First-principles data

compound & space group & method & remark & D(E) averaged from about 0.2 eV below to about 0.2 eV above E_F [states/eV per atom] \\
\hline
tin ditelluride (SnTe2) & P63/mmc, No. 194 & TASK & doubtful & 0.300 \\